First-principles data

Q: What does PBEsol give for Zn_Pt (site 3 of 4) in Pt₉Pd₂Au in P4/mmm, #123 (substituted fraction x = 1/36)?
A: The substitution energy is -1.2 eV.

Q: What does PET-OMat-S (machine-learned potential) give for MgCu2In in Fm-3m?
A: The bulk modulus is 84 GPa.

Task: estimate the PBEsol+D3 result for Ga_Sn in ilmenite-type CaSnO₃ (with 25% gallium).
Answer: net spin moment of the cell 1 μB and largest spin moment on one atom 0.164 μB

Task: estimate the HSE12s result for the (10-10) surface of Nb2Cu3Al in P63/mmc (8.5 Å film).
Answer: density of states within about 0.2 eV of the Fermi level 0.469 states/eV per atom, spin polarisation near the Fermi level 3.32 % and largest spin moment on one atom 0.542 μB